Q: What does WC give for Sr3Ca3Co2CuAl3 [Cm] (remark: doubtful: it includes the strain energy of another functional's geometry)?
A: The mixing enthalpy with respect to R3m SrCaCuAl and R3m SrCaCoAl is -0.717 meV atom⁻¹.